Simulation summary

Crystal & Symmetry & Theory & Polycrystalline P-wave velocity [km/s] & vt (polycrystal) [km/s] & Debye temperature ΘD from the average sound velocity [K] \\
\hline
AlGa₃NbZr & R3m & HSE06 & 5.886 & 3.431 & 447.6 \\
LuO₆Sc₂Sn₃ & C2/m & PBEsol & 5.441 & 2.842 & 381.9 \\
Ba₂H₆Ru & Fm3̄m & PET-OMAD-S (machine-learned potential) & 3.694 & 1.991 & 274.8 \\
LaY3In4O12 & Pm & PBEsol & 5.878 & 2.898 & 410.9 \\
ordered NaBeAs₀.₅P₀.₅ & Imma & PBEsol & 5.761 & 3.477 & 451.3 \\
CaNi4S6O2 & R-3m & PBEsol & 4.877 & 2.493 & 316.1 \\
VW & Fd3̄m & PET-OMAD-S (machine-learned potential) & 4.835 & 2.182 & 301.2 \\
half-Heusler TiRhSb & F-43m & PET-OMAD-S (machine-learned potential) & 5.019 & 2.524 & 318.1 \\